Computed values

| crystal | case | theory | remark | Zn 2p3/2 BE (vs. E$_{vac}$ of the adsorbate-free surface, one-point calibration to experiment) [eV] |
|---|---|---|---|---|
| bare wurtzite ZnO(10-10) | surface Zn atom (bonded to 3 O, and to O of the adsorbate; level with the adsorbate-free surface's top heavy atom) beside reacted acetic acid (split into C2H3O2 (on Zn) and H (on O)), coverage 0.75 per nm² | r²SCAN ΔSCF on r²SCAN+rVV10 geometries | its calibration, in a metal, may not carry over; other products may be lower | 1026.68 |
| bare zinc-blende ZnS(110) | surface Zn atom (bonded to 3 S, and to O of the adsorbate; 0.3 Å below the adsorbate-free surface's top heavy atom) beside intact adsorbed EtOH, coverage 0.82 × 10¹⁴ cm⁻² | HSE06 ΔSCF on r²SCAN+rVV10 geometries | its lab check passed, but had no case like this; its calibration, in a metal, may not carry over | 1027.16 |